First-principles data

[r2SCAN+D3(BJ)] Mg5CdZn4Sn2 in I4/mmm, +1.6% biaxial strain in the (001) plane: atomic volume = 19.3 Å3/atom
[r²SCAN] AgGaSe2O8 in C2/m, on the lattice of AgInSe2O8: nearest-neighbor distance averaged over all atoms = 1.737 Å, ⟨d⟩ from the Ga site to its 6 NNs = 2.006 Å
[GGA-PBEsol] AuPd4 in I4/mmm (remark: doubtful: the cell is unstable against strain in DFT): elastic stiffness coefficient c11 = 183.0 GPa, elastic stiffness coefficient c12 = 206.9 GPa, elastic stiffness coefficient c13 = 181.4 GPa, elastic stiffness coefficient c33 = 236.9 GPa, elastic stiffness coefficient c44 = 81.41 GPa
[r2SCAN+D3(BJ)-ATM] LaGaOSe2 in Pbcm (remark: doubtful): harmonic average of the effective mass of holes over crystal directions = 0.507 m_0
[MACE-MPA-0 (machine-learned potential)] Ti3Ir2NiGa3 in P-62m: G_H = 64.66 GPa, Young's modulus (Voigt–Reuss–Hill average) = 169.0 GPa, elastic stiffness coefficient c11 = 240.7 GPa, elastic stiffness coefficient c12 = 115.3 GPa, elastic stiffness coefficient c13 = 107.1 GPa, elastic stiffness coefficient c33 = 186.3 GPa
[GGA-PBEsol] In4SbN3 in Pm-3m: density of states within about 0.2 eV of the Fermi energy = 0.451 states/eV per atom
[GGA-PBEsol] SnPb3Ge8 in Cm: compression modulus = 49 GPa
[optPBE-vdW] Sr2CuZn in R3m: enthalpy of formation = -0.21 eV/atom